DFT results

Crystal & Symmetry & Case & Method & Remark & Result \\
\hline
α-aluminum(III) oxide & R$\bar{3}$c & $\mathrm{Co_{i}}$ defect, spin magnetic moments of 0 and 1 μB in charge states -1 and -2, respectively & HSE06 & a lower electronic state was found; one vibration describes it poorly; from an extrapolated curve; such values missed their lab check & Huang Rhys factor (charge -2, from the geometry of charge -1) 65 \\
wurtzite AlN & P63mc & N on Al's site, net spin 1 μB at charge -1 and 2 μB at charge -2 & HSE06 & one vibration describes it poorly; from an extrapolated curve; such values missed their lab check & Huang Rhys factor (charge -2, from the geometry of charge -1) 110 \\
β-Si3N4 & P63/m & Se on N's site, on the N site with 3 Si neighbours at a mean 1.73 Å, net spin 0 μB at charge +1 and 1 μB at charge 0, in a metastable form at charge +1 & HISS & one charge is never the lowest (negative U); one vibration describes it poorly; such values missed their lab check & Huang Rhys factor (charge +1, from the geometry of charge 0) 61; effective phonon energy (charge +1, along the +1/0 configuration coordinate) 42 meV; effective phonon energy (charge 0, along the +1/0 configuration coordinate) 35 meV; emission width at 0 K (hole capture at charge 0) 0.62 eV \\
low quartz (silicon(IV) oxide) & - & $\mathrm{Y_{Si}}$ defect, spin magnetic moments of 1 and 0 μB in charge states 0 and -1, respectively & HSE06 & it has rearranged away from the named sites; one vibration describes it poorly; such values missed their lab check & Huang Rhys factor (charge 0, from the geometry of charge -1) 32; effective phonon energy (charge 0, along the 0/-1 configuration coordinate) 20 meV; Huang Rhys factor (charge -1, from the geometry of charge 0) 100; effective phonon energy (charge -1, along the 0/-1 configuration coordinate) 24 meV; emission width at 0 K (electron capture at charge 0) 0.54 eV \\
monoclinic ZrO2 & P21/c & Te on O's site, on the O site with 4 Zr neighbours at a mean 2.21 Å, net spin 0 μB at charge +6 and 1 μB at charge +5 & r2SCAN & it has rearranged away from the named sites; one charge is never the lowest (negative U); an unsure charge correction; one vibration describes it poorly; such values missed their lab check & Huang Rhys factor (charge +6, from the geometry of charge +5) 25; effective phonon energy (charge +6, along the +6/+5 configuration coordinate) 50 meV; Huang Rhys factor (charge +5, from the geometry of charge +6) 56; effective phonon energy (charge +5, along the +6/+5 configuration coordinate) 33 meV; emission width at 0 K (electron capture at charge +6) 0.42 eV \\
β-gallium sesquioxide & - & $\mathrm{V_{O}}$-$\mathrm{H_{i}}$ associate, O site surrounded by 3 Ga atoms averaging 1.91 Å away, m$_{tot}$(q = +3) = 0 μB, m$_{tot}$(q = +2) = 1 μB, q = +3 not in its ground-state configuration & HSE06 & it has rearranged away from the named sites; one charge is never the lowest (negative U); the pair isn't bound at some charges; one vibration describes it poorly; such values missed their lab check & Huang Rhys factor (charge +3, from the geometry of charge +2) 66; effective phonon energy (charge +3, along the +3/+2 configuration coordinate) 24 meV; effective phonon energy (charge +2, along the +3/+2 configuration coordinate) 29 meV \\
monoclinic HfO2 & P21/c & Na on Hf's site, net spin 1 μB at charge 0 and 0 μB at charge -1, in a metastable form at charge -1 & HSE06 & one vibration describes it poorly; such values missed their lab check & Huang Rhys factor (charge 0, from the geometry of charge -1) 62; effective phonon energy (charge 0, along the 0/-1 configuration coordinate) 19 meV; Huang Rhys factor (charge -1, from the geometry of charge 0) 49; effective phonon energy (charge -1, along the 0/-1 configuration coordinate) 32 meV; emission width at 0 K (electron capture at charge 0) 0.47 eV \\
4H-SiC & P63mc & P on Si's site next to interstitial H, on the hexagonal site of Si, net spin 0 μB at charge +2 and 1 μB at charge +1, in a metastable form at charge +2 & HISS & one charge is never the lowest (negative U); the pair isn't bound at some charges; one vibration describes it poorly; such values missed their lab check & Huang Rhys factor (charge +2, from the geometry of charge +1) 13; effective phonon energy (charge +2, along the +2/+1 configuration coordinate) 122 meV; effective phonon energy (charge +1, along the +2/+1 configuration coordinate) 114 meV; emission width at 0 K (hole capture at charge +1) 0.26 eV \\
MgO & Fm-3m & P on O's site, net spin 1 μB at charge +2 and 2 μB at charge +1 & DD-r2SCAN & one charge is never the lowest (negative U); a lower electronic state was found; one vibration describes it poorly; such values missed their lab check & Huang Rhys factor (charge +2, from the geometry of charge +1) 25; effective phonon energy (charge +2, along the +2/+1 configuration coordinate) 75 meV; Huang Rhys factor (charge +1, from the geometry of charge +2) 87; effective phonon energy (charge +1, along the +2/+1 configuration coordinate) 38 meV; emission width at 0 K (electron capture at charge +2) 0.70 eV \\
c-elemental silicon & - & $\mathrm{Au_{i}}$ defect, spin-polarized, total moment 1 μB at charge state 0 and 0 μB at charge state -1, not the lowest-energy structure but a metastable one at charge state 0 & HISS & one charge is never the lowest (negative U); one vibration describes it poorly; from an extrapolated curve; such values missed their lab check & Huang Rhys factor (charge -1, from the geometry of charge 0) 62 \\
bixbyite diindium trioxide & - & $\mathrm{P_{O}}$ defect, spin magnetic moments of 1 and 0 μB in charge states +4 and +3, respectively & HISS & it has rearranged away from the named sites; one charge is never the lowest (negative U); one vibration describes it poorly; such values missed their lab check & Huang Rhys factor (charge +4, from the geometry of charge +3) 52; effective phonon energy (charge +4, along the +4/+3 configuration coordinate) 21 meV; Huang Rhys factor (charge +3, from the geometry of charge +4) 53; effective phonon energy (charge +3, along the +4/+3 configuration coordinate) 16 meV; emission width at 0 K (electron capture at charge +4) 0.32 eV \\
α-gallium mononitride & - & $\mathrm{Au_{i}}$ defect, spin-polarized, total moment 0 μB at charge state +1 and 1 μB at charge state 0, not the lowest-energy structure but a metastable one at charge state +1 & DD-r2SCAN & one vibration describes it poorly; from an extrapolated curve; such values missed their lab check & Huang Rhys factor (charge 0, from the geometry of charge +1) 53 \\
InGaZnO4 & P2/m & Sn on Ga's site next to a vacancy of O, with its cations ordered, on the O site with 1 Ga + 3 In neighbours at a mean 2.15 Å, net spin 0 μB at charge +3 and 1 μB at charge +2, in a metastable form at charge +2 & DD-r2SCAN & one charge is never the lowest (negative U); the pair isn't bound at some charges; one vibration describes it poorly; such values missed their lab check & Huang Rhys factor (charge +3, from the geometry of charge +2) 90; effective phonon energy (charge +3, along the +3/+2 configuration coordinate) 15 meV; effective phonon energy (charge +2, along the +3/+2 configuration coordinate) 20 meV; emission width at 0 K (hole capture at charge +2) 0.43 eV \\
zinc blende Si$_{0.5}$Ge$_{0.5}$ & - & $\mathrm{Sb_{Si}}$-$\mathrm{V_{Ge}}$ associate, atomically ordered alloy, net magnetization 1 μB/cell (q = 0), 0 μB/cell (q = -1) & HSE06 & the same atoms are lower as another defect; may be a broken-symmetry spin state; it has rearranged away from the named sites; a lower electronic state was found; one vibration describes it poorly; such values missed their lab check & Huang Rhys factor (charge 0, from the geometry of charge -1) 40; effective phonon energy (charge 0, along the 0/-1 configuration coordinate) 9 meV; Huang Rhys factor (charge -1, from the geometry of charge 0) 9.4; effective phonon energy (charge -1, along the 0/-1 configuration coordinate) 13 meV; emission width at 0 K (hole capture at charge -1) 0.04 eV \\
sinoite (disilicon dinitride oxide) & - & $\mathrm{H_{i}}$ defect, spin magnetic moments of 0 and 1 μB in charge states +1 and 0, respectively & r2SCAN & a lower electronic state was found; one charge is never the lowest (negative U); one vibration describes it poorly; such values missed their lab check & Huang Rhys factor (charge +1, from the geometry of charge 0) 14; effective phonon energy (charge +1, along the +1/0 configuration coordinate) 332 meV; effective phonon energy (charge 0, along the +1/0 configuration coordinate) 60 meV \\
wurtzite ZnO & P63mc & vacancy of O next to interstitial H, net spin 0 μB at charge +3 and 1 μB at charge +2, in a metastable form at charge +3 & r2SCAN & one charge is never the lowest (negative U); the pair isn't bound at some charges; one vibration describes it poorly; from an extrapolated curve; such values missed their lab check & Huang Rhys factor (charge +2, from the geometry of charge +3) 58 \\